compound	symmetry	theory	E_f [eV atom⁻¹]
TiAuZnAl	Pmmm	DFT (r2SCAN)	-0.41
ordered Mg₀.₄Zn₀.₆S	I-4m2	DFT (PBEsol)	-1.05
CuZn₃Te₄	P-43m	DFT (PBEsol)	-0.27
ordered Zr₀.₅Ti₀.₅Se₂	P2/m	vdW-DF3-opt2	-1.24
Zn₂Al₃	R-3m	r2SCAN+SOC	0.03
ScTi₂Zn₆	P6/mmm	TM	-0.24
Ba3Ti2O7	I4/mmm	DFT (PBEsol)	-3.19
Sr₂HgP₂	I4/mmm	PET-OMat-S (machine-learned potential)	-0.82